DFT results

δ-NbN(100) on top of cubic Ge(100)
functional: r2SCAN+rVV10
remark: this method failed a lab check: work of separation
work of separation W_sep: 1.49 J/m²

Imma BaAg2(011) on Fm-3m Au(111)
functional: r2SCAN+rVV10
work of separation W_sep: 1.80 J/m²
closest atomic contact across the interface: 2.75 Å
work function of BaAg2 minus that of Au: -2.93 eV

rhombohedral Al4C3(0001) on top of hexagonal MoSe2(0001)
functional: r2SCAN+rVV10
work of separation W_sep: 0.582 J/m²
closest atomic contact across the interface: 2.83 Å
interface dipole (ID): -0.233 eV

Fm-3m LaTe(100) on Fm-3m YH2(111)
functional: r2SCAN+rVV10
work of separation W_sep: 0.784 J/m²
closest atomic contact across the interface: 2.40 Å
work function of LaTe minus that of YH2: -0.130 eV

trigonal BaMg2As2(0001) on top of fluorite CaF2(110), coincidence cell 3
functional: r2SCAN+rVV10
work of separation W_sep: 1.02 J/m²
closest atomic contact across the interface: 2.02 Å
interface dipole (ID): 1.61 eV

P63/mmc Ta3AlC2(0001) on P63/mmc Ta2AlC(0001), fit 2
functional: r2SCAN+rVV10
work of separation W_sep: 5.73 J/m²
closest atomic contact across the interface: 2.72 Å
work function of Ta3AlC2 minus that of Ta2AlC: -0.0622 eV

rhombohedral Bi2Te2S(0001) on top of rhombohedral KPrS2(0001)
functional: r2SCAN+rVV10
work of separation W_sep: 0.228 J/m²
closest atomic contact across the interface: 3.64 Å
interface dipole (ID): 1.47 eV

PbFCl-type BaHBr(001) on top of cubic BP(100)
functional: r2SCAN+rVV10
work of separation W_sep: 0.325 J/m²
closest atomic contact across the interface: 3.48 Å
interface dipole (ID): 0.251 eV

tetragonal Rb2HgO2(101) on top of monoclinic Ga2Se3(010), coincidence cell 2
functional: r2SCAN+rVV10
work of separation W_sep: 0.510 J/m²
closest atomic contact across the interface: 1.82 Å
interface dipole (ID): -1.88 eV

hexagonal BeO(10-10) on top of rock-salt MgO(100)
functional: r2SCAN+rVV10
work of separation W_sep: 0.757 J/m²
closest atomic contact across the interface: 1.69 Å
interface dipole (ID): 0.999 eV

hexagonal Pt2Si3(0001) on top of CsCl-type ThTe(110)
functional: r2SCAN+rVV10
work of separation W_sep: 2.12 J/m²
closest atomic contact across the interface: 2.80 Å
work function of Pt2Si3 minus that of ThTe: 1.85 eV

cubic InP(110) on top of tetragonal RuIn3(101)
functional: r2SCAN+rVV10
work of separation W_sep: 1.50 J/m²
closest atomic contact across the interface: 2.40 Å
interface dipole (ID): 0.630 eV

Fm-3m Cu(100) on Fd-3m ZnAl2S4(100)
functional: r2SCAN+rVV10
remark: this method failed a lab check: work of separation
work of separation W_sep: 1.43 J/m²

cubic SrTiO3(100) on top of orthorhombic PbBi2S4(001)
functional: r2SCAN+rVV10
work of separation W_sep: 0.928 J/m²
closest atomic contact across the interface: 2.46 Å
interface dipole (ID): -0.408 eV

hexagonal WSe2(0001) on top of tetragonal BaTiO3(100), coincidence cell 2
functional: r2SCAN+rVV10
work of separation W_sep: 0.519 J/m²
closest atomic contact across the interface: 2.96 Å
interface dipole (ID): -0.283 eV

trigonal MgI2(0001) on top of cubic SnF3(111)
functional: r2SCAN+rVV10
work of separation W_sep: 0.136 J/m²
closest atomic contact across the interface: 3.35 Å
interface dipole (ID): -0.231 eV

Fm-3m MgO(100) on Fm-3m PbS(100)
functional: r2SCAN+rVV10
work of separation W_sep: 0.512 J/m²
closest atomic contact across the interface: 2.98 Å
interface dipole (ID): 0.104 eV

C2/c Nb2O5(111) on R-3c TeO3(01-12)
functional: r2SCAN+rVV10
work of separation W_sep: 1.68 J/m²
closest atomic contact across the interface: 1.86 Å
interface dipole (ID): -1.81 eV

tetragonal Si3Ge(112) [diamond structure (110)] on top of rhombohedral LaAlO3(10-14)
functional: r2SCAN+rVV10
work of separation W_sep: 2.00 J/m²
closest atomic contact across the interface: 1.75 Å
interface dipole (ID): 2.50 eV

P4/nmm TaMoN(001) on I4/mmm Ba2ZrS4(001)
functional: r2SCAN+rVV10
remark: this method failed a lab check: work of separation
work of separation W_sep: 0.914 J/m²

monoclinic NbTe2(20-1) on top of trigonal IrGe4(0001)
functional: r2SCAN+rVV10
work of separation W_sep: 1.04 J/m²
closest atomic contact across the interface: 2.60 Å
work function of NbTe2 minus that of IrGe4: 0.418 eV

Pnma BiCuS2(001) on P-3m1 AgScSe2(10-12)
functional: r2SCAN+rVV10
work of separation W_sep: 0.500 J/m²
closest atomic contact across the interface: 2.47 Å
interface dipole (ID): -0.160 eV

orthorhombic CaAg(001) on top of fluorite CaF2(111)
functional: r2SCAN+rVV10
remark: this method failed a lab check: work of separation
work of separation W_sep: 0.510 J/m²

P63/mmc AgAlO2(10-10) on F-43m AlAs(110)
functional: r2SCAN+rVV10
work of separation W_sep: 0.947 J/m²
closest atomic contact across the interface: 1.83 Å
interface dipole (ID): -0.898 eV